Simulation summary

- YF3 (010) [Pnma] with a C (110) [Fd-3m] overlayer: r2SCAN+rVV10 work of interfacial separation 0.327 J/m², shortest nearest-neighbour distance across the interface 2.68 angstrom, interface dipole Δ -0.0667 eV
- P212121 GeF2(011) on R-3c GaBO3(10-11): r2SCAN+rVV10 work of interfacial separation 0.641 J/m², shortest nearest-neighbour distance across the interface 1.90 angstrom, interface dipole Δ -0.370 eV
- film of Nd2O2Se (0001) [P-3m1] on Si (111) [Fd-3m], lattice match 2: r2SCAN+rVV10 with HSE06 band edges (remark: 4f levels left out) VBO (Nd2O2Se relative to Si) -1.65 eV, CBO (Nd2O2Se relative to Si) 0.214 eV
- film of LaScO3 (100) [Pnma] on BP (110) [F-43m]: r2SCAN+rVV10 with HSE06 band edges VBO (LaScO3 relative to BP) -3.04 eV, CBO (LaScO3 relative to BP) 0.846 eV
- BaSnF6 (10-10) [R-3] with a BiOF (001) [P4/nmm] overlayer: r2SCAN+rVV10 work of interfacial separation 0.374 J/m², shortest nearest-neighbour distance across the interface 2.50 angstrom, interface dipole Δ -0.297 eV
- P63/mmc MoTe2(0001) on R-3c TeO3(0001): r2SCAN+rVV10 with HSE06 band edges VBO (MoTe2 relative to TeO3) 2.37 eV, CBO (MoTe2 relative to TeO3) 0.435 eV
- Al9Ga2La3 (space group #71): DFT (r2SCAN) atomic volume 21 Å3/atom
- film of BiS2 (10-1) [C2/m] on CaF2 (111) [Fm-3m]: r2SCAN+rVV10 with HSE06 band edges VBO (BiS2 relative to CaF2) 4.18 eV, CBO (BiS2 relative to CaF2) -3.88 eV